Compound & Space group & Case & Theory & Remark & Formation energy [eV/atom] \\
\hline
Sr-Mg-Hf compound SrMg$_4$Hf & P$\bar{6}$m2 & - & GGA-PBE & doubtful: it includes the strain energy of another functional's geometry & 0.16 \\
Ti-Ga-Al compound Ti$_4$Ga$_3$Al & Pmmm & - & MACE-MPA-0 (machine-learned potential) & - & -0.46 \\
wurtzite beryllium selenide & - & - & PET-OMat-S (machine-learned potential) & - & -0.80 \\
SnSi$_4$C$_5$ & R3m & - & PET-OMat-S (machine-learned potential) & - & 0.05 \\
Al$_8$As$_7$P & Pmm2 & - & PET-OMat-S (machine-learned potential) & - & -0.50 \\
CsAgMgSe$_2$ (cesium silver magnesium selenide) & P$\bar{4}$m2 & - & GGA-PBEsol & - & -0.40 \\
FeIn2S4 & Fd-3m & spins ferromagnetic & GGA-PBE & doubtful: it includes the strain energy of another functional's geometry & -0.44 \\
In$_3$P$_2$As & C222 & - & GGA-PBE & - & -0.23 \\
Mn-Pt-Ni compound Mn$_2$PtNi$_9$ & P4/mmm & - & RPBE & doubtful: it includes the strain energy of another functional's geometry & -0.06 \\
Ag-In-Sn compound AgInSn & F$\bar{4}$3m & - & PET-MAD-S 1.6 (machine-learned potential) & - & 0.13 \\
Cr$_2$PBr$_2$I & Pmm2 & - & rev-vdW-DF2 & - & -0.43 \\
TaWTe4 & - & sheet & GGA-PBEsol & - & -0.07 \\
Sr$_{10}$Ge$_3$Si$_3$ & F222 & - & GGA-PBEsol & - & -0.51 \\
Al2Ga2P3As & Pm & - & r²SCAN & - & -0.59 \\
KLiTa$_2$O$_6$ (potassium lithium tantalum oxide) & R32 & - & SCAN & doubtful: it includes the strain energy of another functional's geometry & -2.88 \\
CoNbS$_4$ (cobalt niobium sulfide) & P$\bar{6}$m2 & - & PBE+D3(BJ) & - & -0.72 \\